Within rev-vdW-DF2, Ta(NH2)Cp(CO) adsorbed on N-terminated ε-TaN(10-11) is found to have a minimum adsorbate–surface Ta–N distance of 2.09 Å, a shortest bond between an Ta atom of the adsorbate and an Ta atom of the surface of 2.90 Å, a minimum adsorbate–surface C–Ta distance of 2.23 Å, a minimum adsorbate–surface O–Ta distance of 2.05 Å, a minimum adsorbate–surface N–Ta distance of 2.16 Å and a longest intra-adsorbate Ta-C bond length of 2.46 Å.